{"formula": "ZnGeTeO6", "sg": "P42nm", "case": "(211) surface", "xc": "r2SCAN", "remark": "may be polar", "surface energy γ [J/m^2]": 1.4}
{"formula": "Be2 Ge1 N4 Si1(210) surface", "sg": "Pc", "xc": "r2SCAN+rVV10", "surface energy γ [J/m^2]": 2.5}